First-principles data

According to SevenNet-l3i5 (machine-learned potential), SnCd2Se2Te in P-3m1 has a volume per atom of 26.8 Å^3/atom.
According to PET-OMat-S (machine-learned potential), CaTlScN2 in R3m has a volume per atom of 16.3 Å^3/atom.
According to GFN1-xTB (tight binding), In2AsP in P-4m2 has a volume per atom of 27.2 Å^3/atom.
According to PET-OMat-S (machine-learned potential), La2ScYO6 in P4/mmm has a volume per atom of 14.8 Å^3/atom.
At the PET-MAD-S 1.6 (machine-learned potential) level, Ga5P2As2Sb in Imm2 (on the lattice of Al5P2As2Sb) shows a bulk modulus B0 of 62 GPa.
According to PBE, NbSiC2 in P3m1 has a crystal density of 4.875 g/cc, a mean distance to the closest neighbouring atom of 1.974 angstrom, a cell parameter a of 3.218 angstrom, a lattice constant c of 11.02 angstrom and a mean bond length between the Nb site and its 4 nearest neighbours of 2.076 angstrom.
At the PBEsol level, HfNiSi2 in Pmma (remark: doubtful: it includes the strain energy of another functional's geometry) shows an enthalpy of formation of -0.54 eV atom⁻¹.
At the optB88-vdW level, Sn4SSe2Te in Pm shows a CBM effective mass of 0.40 m0.
At the PBE level, Sr2ZrTiO6 in P4/mmm (remark: doubtful: it includes the strain energy of another functional's geometry) shows an enthalpy of formation of -3.16 eV atom⁻¹.
At the PET-OMat-S (machine-learned potential) level, NbSSe in P-6m2 (P-6m2 order with 5% unlike pairs) (remark: doubtful: it includes the strain energy of another functional's geometry) shows an enthalpy of formation of -0.90 eV atom⁻¹.
According to PBE, aluminium arsenide (AlAs) has a cell parameter a of 5.732 angstrom, a crystal density of 3.594 g/cc, a mean distance to the closest neighbouring atom of 2.482 angstrom, a minimum first-shell distance around As of 2.482 angstrom and a longest As bond length in the first coordination shell of 2.482 angstrom. Experiment gives AlAs (F-43m) a = 5.662 Å (sphalerite, 298 K) and a density of 3.76 g/cm³ (zincblende).
According to PBEsol, Y2InGaS6 in P-6m2 (at 1.5 GPa) has a volume per atom of 22.8 Å^3/atom.